Q: What does r2SCAN give for an ordered alloy formed by replacing 1 out of every 8 Si atoms with As in Si [#227] (neutral Si7As supercell, space group P-43m, uniaxial tension along [111], all other stress components relaxed)?
A: The true stress at 1% tensile strain is 1.19 GPa, the true stress at 2.5% tensile strain is 2.96 GPa, the true stress at 5% tensile strain is 6.03 GPa, the true stress at 7.5% tensile strain is 9.17 GPa, the true stress at 10% tensile strain is 11.5 GPa and the true stress at 12.5% tensile strain is 12.9 GPa.

Q: What does harmonic transition-state theory on optB88-vdW//rev-vdW-DF2 give for the reaction CF2O* → CF2* + O* on Rh(111) (remark: the same calculation in rev-vdW-DF2 missed its lab check on barriers)?
A: The log10 of the rate constant of the forward reaction in s⁻¹ at 200 °C is 3.3, the log10 of the rate constant of the forward reaction in s⁻¹ at 300 °C is 5.0, the log10 of the rate constant of the forward reaction in s⁻¹ at 400 °C is 6.3, the log10 of the reverse rate constant in s⁻¹ at 300 °C, per site at unit coverages is 3.9 and the log10 of the reactive sticking probability at 300 °C is -7.0.

Q: What does HSE06 on r2SCAN geometries give for an H atom (neighbours Zn at 1.69 Å (which has 3 O), Zn at 1.96 Å (4 O); nearest O at 2.34 and 2.52 Å) with the most spin in its sphere at an O vacancy holding two H (charge +1; as two H on metals; the missing O was bonded to 2 In, 1 Ga and 1 Zn; nearest metals In at 2.1 Å, In at 2.1 Å, Ga at 2.3 Å, Zn at 2.8 Å and Ga at 3.3 Å) in amorphous indium gallium zinc oxide with an atomic ratio of In:Ga:Zn = 3:1:2 (remark: a learned potential made the glass; this form is never the stable one in HSE06)?
A: The s-orbital spin population in the atom's PAW sphere is 0.241 electrons.

Task: estimate the B3LYP-D4/C-PCM with no outer waters result for [MoO2(C2H2O3)(OH)(H2O)]⁻(aq) (distorted octahedral, singlet, ligand bound by 1 alcohol O and 1 carboxyl O; ligand, in any protonation state: glycolate).
Answer: largest harmonic wavenumber 3836 cm⁻¹

Task: estimate the DD-PBE0 result for hydrogen interstitial (H_i) in a-In-Ga-Zn-O with In:Ga:Zn = 1:1:4 (156-atom supercell, sample 4) (remark: a learned potential made the glass; the activation energy is too high, to judge by measurements).
Answer: long-range diffusion barrier relative to the most stable site, q = +1 1.19 eV

Task: estimate the PBE0-D3(BJ)//ωB97X-D3(BJ) result for gaseous Ru(CO)(PF3) (name: carbonyl(trifluorophosphine)ruthenium) (remark: not checked against measurements).
Answer: anion VDE 2.34 eV

Task: estimate the HSE06 result for a Sb dopant on a Hf site (Sb_Hf) in HfSiO4 [#141] (charge-state-specific ground-state geometry) (remark: not checked against measurements).
Answer: lowest eigenvalue of the elastic dipole tensor in charge state -1, with the Fermi level at the VBM (positive for lattice expansion) 16.1 eV, middle eigenvalue of the elastic dipole tensor, charge state -1, EF at the valence band maximum (positive for lattice expansion) 16.1 eV and largest principal elastic dipole component, q = -1, Fermi level referenced to and set at the VBM (positive sign for lattice dilation) 17.6 eV

Q: What does HSE06 give for Co in an interstitial position (Co_i) in cubic SrTiO3 (remark: a lower state may be missing; this method missed its lab check on levels)?
A: The ZPL (e⁻ capture at q = +3) is 1.88 eV, the E_rel (e⁻ capture at q = +3) is 0.98 eV, the mean phonon energy Eph for capture of an electron by the +3 charge state is 78 meV, the lower limit on the Huang–Rhys factor for electron capture by a center of charge +3 is 12.5, the classical energy barrier to non-radiative electron capture by the defect in charge state +3 is 0.21 eV and the free-to-bound emission peak (radiative electron capture, initial q = +3) is 0.90 eV.

Q: What does HSEsol give for a Co dopant on a Mg site (Co_Mg) in B1 MgO (charge-state-specific ground-state geometry) (remark: not checked against measurements)?
A: The V_rel (q = 0) is 0.4 Å³.

Q: What does harmonic transition-state theory on r2SCAN+rVV10//rev-vdW-DF2 give for the decomposition of surface-bound MoCl5 to surface-bound MoCl4 and Cl on Mo(110) with 10.7 coadsorbed NH per nm² (in-plane cell area 1.12 nm²) (remark: the same calculation in rev-vdW-DF2 missed its lab check on clean surfaces' barriers; the barrier may be too high, as the path starts above the reactants' lowest state; the layer rearranges into a higher form than its reference, and a lower one may exist; may be too fast, as any rise to the separated fragments isn't counted)?
A: The base-10 logarithm of the reaction probability per incident gas molecule at 300 °C, if not blocked by the layer is 0.0.

Q: What does HSE06 on r2SCAN+rVV10 geometries give for ferroelectric Pca21 Hf0.5Zr0.5O2 with the Al_Hf–V_O pair at a head-to-tail 90° (011) domain wall (a twin that exchanges b and c, by the operation (a,c,b), cations ordered in planes that alternate along a, charge +1, defect at (0, 0, 0) and (0.25, -0.25, -0.25) of the non-polar parent's cell, 3-fold O site, one defect per 75 Å² of wall, wall moving with oxygen staying in its cation tetrahedron) (remark: not checked against measurements; the periodic cell distorts the wall's potential step; the wall slides freely from some places; only estimated from the clean wall's barrier; uncorrected for its images' field, which can attract the wall)?
A: The overall energy barrier for the domain wall to pass the defect, easier direction is 0.846 eV and the overall migration barrier of the domain wall past the defect in the harder direction is 0.846 eV.

Task: estimate the r2SCAN+rVV10//rev-vdW-DF2 result for the reaction Al(C2H5)3* + RuCl4* → Al(C2H5)3Cl* + RuCl3* on the Al-terminated RuAl(100) surface (remark: the same calculation in rev-vdW-DF2 missed its lab check; close to its periodic image, so may depend on the cell's size; only an estimate, as no saddle converged).
Answer: activation barrier with respect to the separately adsorbed reactants 0.55 eV

Q: What does RPBE give for V_Al on the Al/Zr-terminated (001) surface of CrB-type ZrAl (unreconstructed surface) (remark: the same calculation in r2SCAN missed its lab check on pure metals' adatoms; this ideal face wouldn't be stable in equilibrium)?
A: The migration energy barrier in the [100] direction is 0.86 eV and the activation energy for diffusion along [100] (formation + migration), stoichiometric crystal at 300 °C is 1.44 eV.

Q: What does r2SCAN+rVV10 give for an α-In2Se3-type monolayer of Ga2Se3 (uniform polarization reversal at fixed lattice, starting with the fourfold metal below and sixfold above, s is the path length over all atoms) (remark: not checked against measurements)?
A: The energy relative to the start at s = 0.29 Å is 5.1 meV per 5-atom cell, the energy relative to the start at s = 0.68 Å is 20.7 meV per 5-atom cell, the energy relative to the start at s = 1.07 Å is 37.0 meV per 5-atom cell, the energy relative to the start at s = 1.43 Å is 42.1 meV per 5-atom cell, the energy relative to the start at s = 1.65 Å is 40.8 meV per 5-atom cell and the energy relative to the start at s = 1.98 Å is 37.5 meV per 5-atom cell.

Task: estimate the r2SCAN ΔSCF on r2SCAN+rVV10 geometries result for a Si atom (in C7H8OSi; bonded to O and C, and to 2 O of the surface) of the adsorbed product of the step O-H* + O-SiPh(OMe)2* → (O)2SiPh(OMe)* + MeOH (earlier: SiPh(OMe)3 binds at O-H and loses OMe as MeOH) on a-SiO2 functionalized with OH at 4.1 groups/nm² (areal coverage of 0.69 per square nanometer) (remark: its lab check passed, but had no case like this; one small patch, and a learned potential made the glass; the surface is metastable, as it has a lower form; the product may have lower forms).
Answer: Si 2p3/2 binding energy (referenced to the vacuum level of the adsorbate-free surface, calibrated to one measured line) 108.08 eV, XPS chemical shift of Si 2p3/2 from the substrate component -0.78 eV, initial-state contribution to the substrate-referenced silicon 2p3/2 binding-energy shift -0.60 eV and Si 2p3/2 XPS shift due to final-state effects, measured from the substrate's own peak -0.18 eV

Q: What does r2SCAN give for an O atom (bonded to 2 In and 1 Ga; 3.74 Å from the defect) at interstitial H (charge -1; as H on metal; nearest metals Ga at 1.8 Å, In at 2.0 Å, Zn at 2.5 Å, In at 3.1 Å and Ga at 3.2 Å) in amorphous indium gallium zinc oxide with an atomic ratio of In:Ga:Zn = 2:1:1 (remark: such values missed their lab check; a learned potential made the glass; usually not the lowest form at this charge)?
A: The electric quadrupole coupling constant C_Q of the O-17 nucleus is 4.32 MHz and the ηQ is 0.49.

Q: What does r2SCAN+rVV10 give for the removal of one surface atom as HfF4(g) on restructured a-HfO2 with F after adsorption of 6.7 HF molecules per nm² (surface area of 1.20 nm² per cell) (remark: not checked against measurements; a rebuilt layer, which a real surface needn't reach; an upper bound; one patch of a glass that a learned potential made)?
A: The lowest-energy removal cost among the sites examined, any ligands taken off the surface is 3.28 eV.

Task: estimate the harmonic transition-state theory on optB88-vdW//rev-vdW-DF2 result for the reaction Ru(cymene)(chd)* + O* → Ru(cyclo[C(C(CH3)2)CHCHC(CH3)CHCH])(chd)* + OH* on Ru(0001) (chd: 1,3-cyclohexadiene, cymene: p-cymene) (remark: the same calculation in rev-vdW-DF2 missed its lab check on barriers).
Answer: log10 of the forward reaction rate per site in s⁻¹ at unit coverages and 200 °C -1.5, log10 of the forward reaction rate per site in s⁻¹ at unit coverages and 300 °C 1.1 and log10 of the forward reaction rate per site in s⁻¹ at unit coverages and 400 °C 2.9

Q: What does transition-state theory on rev-vdW-DF2//r2SCAN+rVV10 give for the reaction MoO2(acac)2 → MoO(acac)2* + O* (with further changes of bonds; MoO2(acac)2 = bis(acetylacetonato)dioxomolybdenum) on clean C54-TiSi2(001) (cell footprint 1.57 nm², gas pressure set to 10 Pa) (remark: this method missed its lab check on sticking probabilities; a higher saddle may lie on the way; includes a rearrangement of the surface; its electronic state is in doubt; other bonds change too; the slab has a lower form)?
A: The base-10 logarithm of the per-site net rate in s⁻¹ at 150 °C, assuming no competing reactions is 4.2, the base-10 logarithm of the per-site net rate in s⁻¹ at 250 °C, assuming no competing reactions is 4.1, the base-10 logarithm of the per-site net rate in s⁻¹ at 350 °C, assuming no competing reactions is 4.1 and the base-10 logarithm of the per-site net rate in s⁻¹ at 450 °C, assuming no competing reactions is 4.0.

Task: estimate the r2SCAN+rVV10 with PBEsol's Born charges and ε∞ result for rutile TiO2 ((111) film at +2% biaxial strain, space group C2, the ideal rutile cell's axes a ≤ b, single domain at 0 K and fixed strain) (remark: this method missed its lab check; functionals give different space groups; undoped rutile TiO2 comes out much too soft).
Answer: ⟨εs⟩ 344, static out-of-plane permittivity 227, static κ along the a axis 243, b-axis static k value 243 and static dielectric tensor component εcc 550

Task: estimate the ωB97M-V//r2SCAN+rVV10 result for the reaction Ca(CH3)* + F* → Ca vacancy + CaF(CH3)(g) at a top Ca atom (originally bonded to 7 F) on CaF2(111) (1.52 nm² cell) (remark: not checked against measurements).
Answer: etch product desorption energy 6.18 eV

Task: estimate the CCSD(T)//ωB97X-D3(BJ) result for the gas-phase ion-pair formation e⁻ + IF3 → IF2⁺ + F⁻ + e⁻ (remark: not checked against measurements).
Answer: thermodynamic threshold energy at 0 K 9.49 eV

Task: estimate the r2SCAN on r2SCAN+rVV10 geometries result for the reaction Si-H + H2O → Si-OH + H2 of one molecule with one Si-H bond in hydrogenated amorphous silicon nitride (a-SiN:H, 20 at.% H, Si44N62H26 supercell) (attack at Si bearing 1 H and 3 N, leaving H attached to 1 Si, at one 1.48 Å bond selected for a low-energy TS) (remark: the same calculation in r2SCAN+rVV10 missed its lab check on reaction energies; the glass is a bond-switching model).
Answer: reaction energy ΔE (from the isolated molecule and bare glass, byproduct released as gas, negative if favorable) -1.13 eV

Task: estimate the HSE06 result for the vacancy-N pair (V_O–N_O) in InGaZnO4 [#10] (in the cation-ordered cell, at one O site with 2 Ga and 2 Zn nearest neighbours (average bond 2.03 Å) and another O site with 3 In and 1 Zn nearest neighbours (average bond 2.12 Å), spin moment 0 μB for charge +3 and 1 μB for charge +2) (remark: one charge is never the lowest (negative U); the pair isn't bound at some charges; an unsure charge correction).
Answer: configuration coordinate displacement ΔQ for the +3/+2 transition 9.90 amu^½ Å and peak atomic displacement for the +3/+2 charge-state pair 1.61 Å